Simulation summary

* Zn-Si co-doped wurtzite Al₀.₆₇Sc₀.₃₃N with 4.17% Zn and 4.17% Si on the cation sites, stress-free, one quasi-random Al28Sc16Si2Zn2N48 cell: DFT (LDA) (remark: the same calculation in r2SCAN+rVV10 missed its lab check) electromechanical coupling kt² 25.3 %
* H-adsorbed RuAl(110) (θ = 23.9 H/nm², initially adsorbate-free surface), 1.00 nm² cell: r2SCAN+rVV10 (remark: r2SCAN+rVV10's magnetism here may be an artefact) mean Bader charge (added H bonded to 1 Ru) -0.19 e, mean H-Ru bond length (added H bonded to 1 Ru) 1.611 Å
* gas-phase negative-ion formation process TaI + e⁻ → I⁻ + Ta: r2SCAN-D4//ωB97X-D3(BJ) (remark: not checked against measurements; includes a large, rough spin-orbit shift; a ground state's spin is unsure; an atom's spin-orbit lowering may be too small) thermochemical threshold energy at 0 K -0.05 eV
* gas-phase electron-impact dissociative ionization AsO₂F + e⁻ → F⁺ + AsO₂ + 2e⁻: ωB97M-V//ωB97X-D3(BJ) (remark: not checked against measurements) thermochemical threshold energy at 0 K 21.24 eV
* Co at the Σ5 (210)[001] symmetric tilt grain boundary in fcc Ir, 1.21 solute atoms per nm²: RPBE (remark: the same calculation in r2SCAN missed its lab check) segregation energy from its most stable site in bulk Ir (negative if bound) (most stable site) -0.16 eV
* anatase TiO2 with 2 Nd for Ti and 1 O vacancy in 8 formula units, lowest arrangement found, stress-free, space group P1, the ideal anatase cell's axes a ≤ b, single domain at 0 K and fixed strain: r2SCAN+rVV10 with PBEsol's Born charges and ε∞ (remark: this method missed its lab check; the anatase cell is probably only metastable; the anatase cell is partly reconstructed) permittivity between fields of ±1 MV/cm (along a) 23.7, polarization induced by 1 MV/cm (along a, in the stiffer sense) 2.00 μC/cm², energy density stored at 1 MV/cm (along a, in the stiffer sense) 1.00 J/cm³, polarization induced by 1 MV/cm (along a, in the softer sense) 2.02 μC/cm², energy density stored at 1 MV/cm (along a, in the softer sense) 1.01 J/cm³
* aqueous-phase H₂O₂ oxidation of the Si(OH)₂F-SiH₃ cluster model of Si at its Si-Si bond, 3 further explicit waters, etchant at 1 mol/L, multistep oxidation: DLPNO-CCSD(T)/CBS//B3LYP-D4 plus ωB97M-V/SMD solvation (remark: this method missed its lab check) Gibbs energy barrier at 25 °C (largest rise from the reactants or any minimum reached first) 82.8 kJ/mol, log10 of the Eyring rate per bond in s⁻¹ (25 °C, 1 mol/L of etchant) -1.7
* the aqueous equilibrium [NbF4(OH)(H2O)] + HF ⇌ [NbF5(H2O)2]: PBE0-D3(BJ)/SMD//B3LYP-D4 with 12 explicit outer waters (remark: not checked against measurements, and ωB97M-V/SMD's mean absolute error on binding constants is 1.8 log units; a species often fell apart among outer waters) log10 of the equilibrium constant at 25 °C -2.6
* single In adatom on a free-standing h-BN monolayer containing a divacancy: RPBE on r2SCAN+rVV10 geometries (remark: not checked against measurements; leaving the opening costs more) barrier to pass through the sheet from where it lands 0.66 eV
* amorphous SiO2 with 4.1 OH per nm², etch step (*O)2Si(OH)2 + H2O(g) → (*O)Si(OH)3 + *OH (H2O breaking the Si-O back bond; once the site has reacted with 1 H2O), at the Si that starts bonded to O at 1.62, O at 1.63, O at 1.63 and O at 1.64 Å, whose 1.63 Å bond breaks, 1.45 nm² cell: r2SCAN+rVV10 (remark: one patch of a glass that a learned potential made; one site of one small amorphous model; the surface is metastable, as it has a lower form; charges from the smooth valence density) Bader charge of the reacting Si atom at the transition state 3.23 e, Bader charge of the reacting H atom at the transition state 0.68 e
* the (32-52) twin boundary in WC-type TaN: RPBE (remark: not checked against measurements) work of separation 3.34 J/m²
* first transition state in the aqueous oxidation of the Si-Si bond of Si(SiH3)F2-SiH3 (a cluster model of silicon) by HOCl, 3 further explicit waters, etchant at 1 mol/L, multistep oxidation; at this point: Si-O forms and H transfer: B3LYP-D4/C-PCM Si-Si distance (bond to the leaving group) 2.354 Å, magnitude of the imaginary frequency 436 cm-1, Si-O distance (forming bond) 2.266 Å, angle between the forming bond and the bond to the leaving group 87 degrees
* bare TiN(100), surface Ti atom (bonded to 5 N, and to N of the adsorbate; 0.1 Å below the adsorbate-free surface's top heavy atom) beside intact adsorbed HNMe2, coverage 0.86 per nm²: RPBE ΔSCF on r2SCAN+rVV10 geometries (remark: its lab check passed, but had no case like this; its calibration, in a metal, may not carry over) core-level Ti 2p3/2 binding energy (from the Fermi level, calibrated to one measured line) 454.88 eV
* GaAs [F-43m], ordered alloy with Sc on 1 of 8 Ga sites, neutral Ga7ScAs8 cell of symmetry F-43m: DFT-r2SCAN mean lattice constant a (of the host's cell) 5.735 Å, volume change per Sc atom (from the pure host) 12.7 Å³
* unsupported (011) nanosheet comprising 8 cationic layers of orthorhombic Pca21-ZrO₂, polar axis c, at +3% biaxial strain, bare, faces named by its polarization as cut: PBEsol on r2SCAN+rVV10 geometries (remark: not checked against measurements; the film left that phase as it relaxed, and what it became depends on the search) excess energy per surface area (mean of both faces, relative to the equally strained crystal) 1.193 J/m², energy relative to the bulk monoclinic (P21/c) phase without strain 495.4 meV per cation, vacuum level at the polarization's positive face minus that at its negative face 0.00 eV
* the reaction Ru(Cp)* → Ru* + (Cp)* on Ru(10-15): optB88-vdW//rev-vdW-DF2 (remark: this method puts whole depositions too far uphill) reaction energy (each species adsorbed separately) 0.31 eV
* CrBr₄⁺ → CrBr₃⁺ + Br (gas phase): ωB97M-V//ωB97X-D3(BJ) (remark: not checked against measurements; the double hybrid and the other functionals disagree; unsure, as CCSD(T) disagrees; a ground state's spin is unsure; spin-contaminated) dissociation energy at 0 K 1.54 eV
* reaction of liquid water with GeH(SiH₃)F-H (a cluster model of SiGe) that breaks the Ge-H bond, 3 further explicit waters, in pure water, associative path: ωB97M-V/C-PCM//B3LYP-D4 (remark: this method missed its lab check; the change with temperature is unreliable; ωB97M-V's barriers for Ge and SiGe are far above those from measured etch rates) log10 of the Eyring rate per bond in s⁻¹ (80 °C, in pure water) -9.5, log10 of the Eyring rate per bond in s⁻¹ (160 °C, in pure water) -6.9
* diamond-cubic Ge [Fd-3m], interstitial Cl, in the lowest form on its migration path: DFT-HSE06 (remark: a rival form or path lies close; the same calculation in r2SCAN missed its lab check) lowest principal value of the elastic dipole (positive if it expands the crystal) (charge +1, Fermi level at the valence band top) 5.6 eV, middle principal value of the elastic dipole (positive if it expands the crystal) (charge +1, Fermi level at the valence band top) 6.7 eV, highest principal value of the elastic dipole (positive if it expands the crystal) (charge +1, Fermi level at the valence band top) 24.8 eV
* polar orthorhombic (Pca21) Hf₀.₅Zr₀.₅O₂ with Dy on 6.25% of the cation sites and compensating vacancies on 1.56% of the O sites, stress-free, one quasi-random Hf15Zr15Dy2O63 cell, single domain, axis 1 the long one and 3 along the polarization as counted from fluorite: r2SCAN+rVV10 (remark: not checked against measurements) piezoelectric constant d33 -2.5 pm/V, piezoelectric constant d31 -1.6 pm/V, piezoelectric constant d32 -2.7 pm/V, piezoelectric constant d15 -2.3 pm/V, piezoelectric constant d24 7.5 pm/V, piezoelectric constant d33,f of a clamped film (along c) -3.93 pm/V
* amorphous oxide with a metal composition of In:Ga:Zn = 2:1:1, O atom (bonded to 1 In and 3 Zn at 1.93 to 2.24 Å), defect-free, quenched sample 6: LAK on r2SCAN geometries (remark: such values missed their lab check; a learned potential made the glass) quadrupole coupling C_Q of ¹⁷O 4.20 MHz
* W(110) with no preadsorbed species, band of the in-plane vibration of H bonded to three W (mixed with the up-and-down vibration of H bonded to three W; the higher in wavenumber of 2 such; one mode per cell) at the reacting site before the step Cl* + H* → HCl (earlier: HCl dissociates at a bond to H), 1.1 nm² cell: r2SCAN+rVV10 share of the named motion in the band 61 %
* the gas-phase dissociative ionization e⁻ + IrHF3 → IrHF2⁺ + F + 2 e⁻: CCSD(T)//ωB97X-D3(BJ) (remark: not checked against measurements) thermochemical threshold energy at 0 K 13.19 eV
* wurtzite AlN [P63mc], interstitial C, charge 0, spin 1, about Cs symmetry, nucleus: Al with 4 N at 1.87 to 1.90 Å, 4.59 Å from the atom with the most spin, mean of 2 alike: PBEsol on HSE06 geometries (remark: the ground state is unsure) quadrupole coupling eQVzz/h of ²⁷Al 2.36 MHz, net spin on the atom (in its Voronoi cell) 0.005 electrons